DFT results

When Al₂AsBi in P4̄m2 is calculated with DFT (r2SCAN), the average electron effective mass is 0.07 m_0. When CaCO₃ in Pnma is calculated with PBE+D3(BJ), the average electron effective mass is 1.40 m_0.